Computed values

## LaMgAl11O19 (P63mc)
HSE06 results
mean atomic volume: 9.3 Å³ per atom

## VScO₄ (P2/c, No. 13)
HSE06 results
magnetic moment per atom: 0.00 Bohr magnetons per atom

## Sc35CuSb18P18 (P3m1)
r²SCAN results
mean atomic volume: 21.9 Å³ per atom

## Al₂CaGe₂ (I4/mmm, No. 139), (103) facet
r²SCAN results
work function: 3.85 eV

## Sn₂Zn₂AsP₃ (C2, No. 5)
r²SCAN+rVV10 results
bulk modulus: 73 GPa

## chalcopyrite CdSiAs₂
a calculation of effective masses (r²SCAN on HSE06's structure, without spin-orbit coupling) results
m*_e along the lightest axis: 0.08 mₑ
electron effective mass in the heaviest direction: 0.09 mₑ
conduction-band density of states effective mass: 0.08 mₑ
vertical energy gap from the conduction band edge to the next band up: 0.38 eV
smallest splitting between the lowest and next conduction bands near the conduction band minimum: 0.31 eV
energy separation between the CBM and the opposite-spin conduction band edge: 0.00 eV

## NdSBr (P2₁/c, No. 14)
G₀W₀@r²SCAN, before the exciton results
remark: 4f levels left out
one-shot GW bandgap before subtracting the exciton binding energy: 4.24 eV

## AlZn₂AsS₂ (P3m1, No. 156), neutral S vacancy, S-rich
r²SCAN results
defect formation enthalpy ΔH_f: 3.81 eV

## In₄Rh₂Zr₅ (Pbam, No. 55), (210) facet
r²SCAN results
surface formation energy: 1.61 J/m2

## BiAgF₄ (P4/mmm, No. 123), start: HSE06
G₀W₀@HSE06 (with r²SCAN's spin-orbit coupling added) results
minimum direct G0W0 band gap with spin-orbit coupling (HSE06 starting point): 5.12 eV
minimum direct gap minus fundamental gap (G0W0 on HSE06, with spin-orbit coupling): 0.07 eV

## Hg2Cd2ZnTe5 (I-4m2)
r²SCAN+rVV10 results
mean atomic volume: 33.4 Å³ per atom

## GdVO4 (I41/amd)
r²SCAN+U results
density: 5.48 g cm⁻³
E_hull (compound itself excluded from the hull): -204 meV/atom
experiment: density 5.48 g/cm³ (zircon, single crystal)

## Pr2SiN3 (Cmce), (021) surface
r²SCAN results
work function: 2.40 eV

## Al2MoO6 (P42/mnm)
r²SCAN+U results
specific capacity Q at full Li insertion: 206 mAh/g

## Ag₂BaTe₂ (Pnma, No. 62)
r²SCAN+rVV10 results
density: 6.79 g cm⁻³
E_hull (compound itself excluded from the hull): -22 meV/atom
E_coh: 3.61 eV/atom

## Rb2Nb3F9 (C2/m)
r²SCAN results
shear modulus G: 5 GPa
E: 13 GPa